Simulation summary

[r2SCAN-D4//ωB97X-D3(BJ)] gas-phase ion-pair formation e⁻ + Hf(allyl)(NMe2)3 → Hf(NMe2)3⁺ + allyl⁻ + e⁻ (remark: not checked against measurements): thermodynamic threshold energy at 0 K = 7.66 eV
[DFT-HSE06] HfSiO4 on Si(001), Hf atom (bonded to 5 O at 1.85 to 2.26 Å; 2.2 Å from the defect's centre; 2.0 Å into the amorphous HfSiO4 from the interface) at an O vacancy (charge +2; 2.8 Å into the amorphous HfSiO4 from the interface) in a stack (remark: one small model of the interface): ground-state IAO charge of Hf = 1.64 e